Computed values

Task: estimate the TASK result for a nanosheet of PdGeSe₄.
Answer: valence band maximum below the vacuum level 5.8 eV

Q: What does OFR2 give for neutral V_Hf (site 2 of 3) in NbHf₆C₇ [R3̄m] (calculated in a cell of 42 atoms)?
A: The DOS within ~0.4 eV of EF is 0.277 states/eV per atom.

Task: estimate the DFT-PBEsol result for Ag_W in D019 Co₃W [P6₃/mmc] (substituted fraction x = 1/6).
Answer: DOS within ~0.4 eV of EF 1.053 states/eV per atom, spin polarisation near the Fermi level -20.95 %, net spin magnetisation per cell 10.09 μ_B and maximum local spin moment 0.833 μ_B

Task: estimate the DFT (r2SCAN) result for In₃NiMg₃Ge₂ (101̄0) [P6̄2m] (6.3 Å slab).
Answer: γ_surf 0.7 J m⁻²